[rev-vdW-DF2] surface reaction SiHN(C(CH₃)(NCH₃))(CH₃)(ads) → SiN(C(CH₃)(NCH₃))(CH₃)(ads) + H(ads) on Ru(10-15): TS Si···H distance (bond cleavage) = 2.12 Å, magnitude of the imaginary frequency at the transition state in the rigid-slab approximation = 401 cm^-1, transition-state net Bader charge of the adsorbate = -0.19 e, zero-point energy contribution to the forward activation barrier = -0.04 eV
[rev-vdW-DF2] SiHCH₃* → SiCH₃* + H* on Co/Si-terminated CoSi(100): TS Si···H distance (bond cleavage) = 2.55 Å, magnitude of the imaginary frequency at the transition state in the rigid-slab approximation = 306 cm^-1, transition-state net Bader charge of the adsorbate = 0.25 e, zero-point energy contribution to the forward activation barrier = -0.05 eV
[rev-vdW-DF2] SiH₄* → SiH₃* + H* on Ni/Si-terminated NiSi(111) (remark: the saddle is mainly another motion than the bond's breaking): TS Si···H distance (bond cleavage) = 1.55 Å, magnitude of the imaginary frequency at the transition state in the rigid-slab approximation = 11 cm^-1, transition-state net Bader charge of the adsorbate = 0.02 e, zero-point energy contribution to the forward activation barrier = 0.01 eV
[rev-vdW-DF2] *SiH₃ → *SiH₂ + *H on t-MoSi₂(112) (tetragonal phase, Si-terminated) (remark: the saddle has no imaginary mode on a rigid slab): TS Si···H distance (bond cleavage) = 1.99 Å, transition-state net Bader charge of the adsorbate = -0.44 e, zero-point energy contribution to the forward activation barrier = -0.03 eV
[rev-vdW-DF2] the reaction SiH* → H* + Si* on Si-terminated PtSi(011) (axes b < a < c): TS Si···H distance (bond cleavage) = 1.93 Å, magnitude of the imaginary frequency at the transition state in the rigid-slab approximation = 469 cm^-1, transition-state net Bader charge of the adsorbate = 0.10 e, zero-point energy contribution to the forward activation barrier = -0.08 eV
[rev-vdW-DF2] surface reaction SiHCl₃_ads → SiCl₃_ads + H_ads on single-crystal Mo(110) (remark: it probably has a faster way to split; the saddle is mainly another motion than the bond's breaking): TS Si···H distance (bond cleavage) = 1.48 Å, magnitude of the imaginary frequency at the transition state in the rigid-slab approximation = 31 cm^-1, transition-state net Bader charge of the adsorbate = -0.10 e, zero-point energy contribution to the forward activation barrier = 0.00 eV
[rev-vdW-DF2] the reaction SiH3N(CH3)2* → SiH2N(CH3)2* + H* on Si-terminated HfSi(210) (axes b < c < a): TS Si···H distance (bond cleavage) = 2.04 Å, magnitude of the imaginary frequency at the transition state in the rigid-slab approximation = 533 cm^-1, transition-state net Bader charge of the adsorbate = -0.76 e, zero-point energy contribution to the forward activation barrier = -0.08 eV
[rev-vdW-DF2] surface reaction SiH₃I(ads) → SiH₂I(ads) + H(ads) on C49-TiSi₂(021) with Si termination (lattice parameters a < c < b) (remark: it probably has a faster way to split; further bonds break past the saddle): TS Si···H distance (bond cleavage) = 1.62 Å, magnitude of the imaginary frequency at the transition state in the rigid-slab approximation = 5 cm^-1, transition-state net Bader charge of the adsorbate = -0.25 e, zero-point energy contribution to the forward activation barrier = -0.02 eV